{"formula": "tin oxide (SnO)", "sg": "Cmce, orthorhombic", "case": "initial space group Cmc21", "xc": "r²SCAN+rVV10", "ΔE relative to Cmce (form 1) [meV/atom]": 0.000}
{"formula": "monoclinic Ag2CO3", "xc": "r2SCAN", "minimum distance from O to its nearest neighbors [angstrom]": 1.288, "maximum first-shell O–neighbour separation r_max [angstrom]": 1.302}
{"formula": "indium gold phosphide (In2AuP3)", "sg": "P3m1, trigonal", "xc": "PBE", "near-Fermi-level density of states (DOS, window half-width ≈ 0.2 eV) [states/eV per atom]": 0.495}
{"formula": "Ni-Al compound NiAl7", "sg": "I4/mmm, tetragonal", "case": "(001) biaxial strain, ε = +3.6%", "xc": "PBE", "near-Fermi-level density of states (DOS, window half-width ≈ 0.2 eV) [states/eV per atom]": 0.341}
{"formula": "In2Sc3N5", "sg": "C2/m", "xc": "WC", "remark": "doubtful: it includes the strain energy of another functional's geometry", "heat of formation [eV/atom]": -1.15}
{"formula": "Sn3GeSi2N8", "sg": "Pm, monoclinic", "case": "(001) biaxial strain, ε = -2.4%", "xc": "MACE-MPA-0 (machine-learned potential)", "energy relative to the unstrained structure [meV/atom]": 9.732, "average in-plane normal stress (+ tensile, − compressive) [GPa]": -4.872}
{"formula": "Ta-Mo-Li compound Ta2MoLi", "sg": "Fm-3m, cubic", "xc": "PBEsol", "total DOS at the Fermi energy [states/eV per atom]": 0.834, "modulus of rigidity (Hill average) [GPa]": 41.27, "E_Hill [GPa]": 114.7, "C11 [GPa]": 229.7, "C12 [GPa]": 144.8, "C44 [GPa]": 40.51}
{"formula": "MoSiC2", "sg": "P63mc, hexagonal", "case": "+2% [0001] uniaxial strain, lateral dimensions fixed", "xc": "PBEsol", "average distance from each atom to its closest neighbor [angstrom]": 1.943, "minimum distance from C to its nearest neighbors [angstrom]": 1.880, "maximum first-shell C–neighbour separation r_max [angstrom]": 2.123}